Li2LaBiSe4 (P2/m)
functional: r2SCAN+rVV10
electron mass (along b): 0.20 m_e
electron mass (at 2° from c): 0.40 m_e
electron mass (at 2° from the normal to the bc plane): 1.6 m_e

Sr₂ScPaO₆ (P2₁/c, no. 14)
functional: DFT (r2SCAN)
electron mass (at 7° from [10−1]): 28 m_e

K₂Tl₂MnCl₆ (C2/m, no. 12)
functional: r2SCAN+U+rVV10
electron mass (along b): 0.97 m_e
electron mass (at 12° from a): 2.0 m_e
electron mass (at 12° from the normal to the ab plane): 4.2 m_e

Cs₂CaAg₂(SCN)₆·2H₂O (P2₁/c, no. 14)
functional: r2SCAN+rVV10
electron mass (along b): 0.99 m_e
electron mass (at 10° from a): 1.3 m_e
electron mass (at 10° from the normal to the ab plane): 2.6 m_e